Calculated properties

1. Zn3AsBrCl2 (Pm): LDA (remark: doubtful: it includes the strain energy of another functional's geometry) mixing energy relative to Zn3AsCl3 and Zn3AsBr3 in the Pm structure 0.891 meV atom⁻¹